First-principles data

Q: What does HSE06 hybrid DFT give for a sodium-on-gallium substitution in zinc-blende GaP (F4̄3m, No. 216)?
A: The shortest Na–P separation, defect charge +1 is 2.68 Å, the sodium displacement from the lattice site in the +1 charge state is 0.75 Å, the shortest Na–P separation, defect charge 0 is 2.58 Å, the sodium displacement from the lattice site in the 0 charge state is 0.40 Å, the shortest Na–P separation, defect charge -1 is 2.53 Å and the sodium displacement from the lattice site in the -1 charge state is 0.36 Å.